First-principles data

Q: What does r2SCAN give for NiMn$_{3}$Lu$_{2}$Si$_{4}$ (space group C222) (remark: doubtful)?
A: The formation energy is -0.64 eV/atom.

Task: estimate the SevenNet-l3i5 (machine-learned potential) result for CaAu4ZnIn (space group I-4m2) (remark: without LO-TO splitting).
Answer: highest zone-center phonon 198 cm-1

Task: estimate the r2SCAN result for MnCo (space group Pm-3m).
Answer: volume 11.5 Å³/atom

Task: estimate the r2SCAN result for ordered PbSe$_{0.25}$Te$_{0.75}$ (space group P4/mmm) ((110) in-plane biaxial strain of -1.5%).
Answer: volume 32.7 Å³/atom